Computed values

When the reaction O-H* + MgCp2 → O-Mg(C5H5)* + CpH (first ligand exchange) on hydroxyl-covered α-Al2O3(0001) surface bearing 15.3 bridging OH groups nm⁻² (A = 1.37 nm² per surface cell) is calculated with RPBE//r²SCAN+rVV10 (remark: r2SCAN+rVV10 missed its lab check on barriers; a higher saddle may lie on the way; the path ends above the lowest product, and the step's own rise may be far lower), the overall kinetic barrier for reaction and desorption (largest cumulative climb between any state and a later one) is 0.92 eV.

When the reaction O-H* + ZrCp(NMe2)3 → O-Zr(C5H5)(NMe2)2* + HNMe2 (first ligand exchange) on hydroxylated monoclinic HfO2(-111) with 2.3 terminal and 2.3 bridging OH/nm² (A = 1.31 nm² per surface cell) is calculated with ωB97M-V//r²SCAN+rVV10 (remark: r2SCAN+rVV10 missed its lab check on barriers; no saddle was found; the barrier from the intact adsorbed state is unknown; the path ends above the lowest product, and the step's own rise may be far lower), the overall kinetic barrier for reaction and desorption (largest cumulative climb between any state and a later one) is 0.93 eV.

When the reaction O-H* + Ta(NtBu)(NEtMe)3 → O-Ta(NtBu)(NEtMe)2* + HNEtMe (first ligand exchange) on α-cristobalite SiO2(101) with 4.9 single silanols per nm² (1.63 nm² cell) is calculated with HSE06-D3(BJ)//r²SCAN+rVV10 with a ωB97M-V cluster correction (remark: r2SCAN+rVV10 missed its lab check on barriers; no saddle was found; the barrier from the intact adsorbed state is unknown), the overall kinetic barrier (largest E_later − E_earlier over all pairs of states, counting desorption) is 0.48 eV.

When H out-diffusion at the Al/Ru-terminated RuAl(110) surface (1.3 H atoms/nm², from the lowest-energy site at a depth of 2.15–4.3 Å to the lowest-energy site within 2.15 Å below the surface) is calculated with RPBE on rescaled rev-vdW-DF2 geometries (remark: not checked against measurements), the effective barrier for the overall process, ZPE not included is 0.22 eV.